DFT results

When the band of the O-H stretch of weakly hydrogen-bonded OH bonded to Si (one mode per cell) at the reacting site after the step O-HfCl3* + H2Se → O-HfCl2(SeH)* + HCl (earlier: HfCl4 binds at O-H and loses Cl as HCl) on (101) surface of α-cristobalite SiO₂ with 4.9 Q³ silanols/nm² (lateral cell size 1.6 nm²) is calculated with rev-vdW-DF2 (remark: not checked against measurements; the product may have lower forms), the infrared band strength per cell for out-of-plane polarisation is 230 km/mol.